DFT results

| crystal | symmetry | system | theory | result | experimental value |
|---|---|---|---|---|---|
| Li$_5$PS$_4$Cl$_2$ | Amm2, orthorhombic | (001) in-plane biaxial strain of +0.5% | r2SCAN | unit-cell parameter a 7.200 angstrom; b lattice parameter 10.42 angstrom; mass per unit volume 1.980 g/cm^3; average nearest-neighbor distance ⟨d$_{NN}$⟩ 2.223 angstrom; shortest S–X distance (X in the first shell) 2.051 angstrom; longest S–neighbour distance in the first coordination sphere 2.053 angstrom | - |
| AgGaV2O6 | P4/mmm | on the lattice of AgInV2O6 | PBEsol | density of states within about 0.2 eV of the Fermi energy 0.305 states/eV per atom | - |
| Mo | Im-3m | at 6 GPa | PBE | unit-cell parameter a 3.140 angstrom; mass per unit volume 10.30 g/cm^3; average nearest-neighbor distance ⟨d$_{NN}$⟩ 2.719 angstrom; shortest Mo–X distance (X in the first shell) 2.719 angstrom; longest Mo–neighbour distance in the first coordination sphere 2.719 angstrom; volume change -2.174 % | Mo (Im-3m) at ambient pressure: a = 3.147 Å (powder, 298 K, X-ray diffraction); Mo (bc cubic, Im-3m) at ambient pressure: density = 10.2 g/cm³ (293 K) |
| ZrGeSi$_2$O$_8$ | C2, monoclinic | (100) in-plane biaxial strain of -1.5% | GLLB-SC | theoretical smallest direct gap 7.936 eV | - |